Computed values

one HCl molecule on free-standing monolayer h-BN with a ten-atom hole (two fused rings) whose 8 rim atoms each carry one H, the relaxed defect's two sides differ, and one is called the upper, in its physisorption well on the way out below / HSE06-D3(BJ) on r2SCAN+rVV10 geometries / computed Γ-point band gap (94-atom sheet supercell) 5.46 eV